DFT (LDA) run on tetragonal Ag5Zr in P4/mmm, No. 123 finished: average DOS within approximately ±0.2 eV of the Fermi level = 0.477 states/eV per atom
optPBE-vdW run on orthorhombic In3Ir in Cmcm, No. 63, (010) surface, 9.6 Å film finished: average DOS within approximately ±0.2 eV of the Fermi level = 0.511 states/eV per atom
r2SCAN+rVV10 run on monoclinic AuAsTe in C2/m, No. 12, (100) surface, 11.5 Å film finished: average DOS within approximately ±0.2 eV of the Fermi level = 0.137 states/eV per atom
DFT-PBEsol run on orthorhombic CrGe2 in Pnma, No. 62, (001) surface, 16.3 Å film finished: average DOS within approximately ±0.2 eV of the Fermi level = 0.442 states/eV per atom, spin polarization ratio near the Fermi energy = -1.93 %, maximum site-projected spin moment = 2.677 Bohr magnetons
DFT-HSE06 run on cubic GaMg3 in Pm-3m, No. 221, (111) surface, 7.5 Å film finished: average DOS within approximately ±0.2 eV of the Fermi level = 0.300 states/eV per atom
r2SCAN+rVV10 run on orthorhombic CoVGe in Pnma, No. 62, (010) surface, 7.3 Å film finished: average DOS within approximately ±0.2 eV of the Fermi level = 0.886 states/eV per atom
DFT-HSE06 run on hexagonal NiCoAs in P-62m, No. 189, (10-10) surface, 15.6 Å film finished: average DOS within approximately ±0.2 eV of the Fermi level = 0.358 states/eV per atom
DFT-r2SCAN run on Pt3Ti, slab model of the (100) surface, about 8 Å thick, with Ni for the outermost Pt finished: average DOS within approximately ±0.2 eV of the Fermi level = 1.007 states/eV per atom
r2SCAN+rVV10 run on triclinic Ni2SeTe2 in P-1, No. 2, (001) surface, 14.9 Å film finished: average DOS within approximately ±0.2 eV of the Fermi level = 0.657 states/eV per atom
vdW-DF-cx run on PdAu4Al in Amm2, (010) surface, 8.0 Å film finished: average DOS within approximately ±0.2 eV of the Fermi level = 0.423 states/eV per atom
DFT-r2SCAN run on ScPd2Cu in I4/mmm, (100) surface, 10.1 Å film finished: average DOS within approximately ±0.2 eV of the Fermi level = 0.412 states/eV per atom
DFT-PBEsol run on tetragonal YMg5 in P4/mmm, No. 123, (101) surface, 16.7 Å film (remark: doubtful) finished: average DOS within approximately ±0.2 eV of the Fermi level = 0.756 states/eV per atom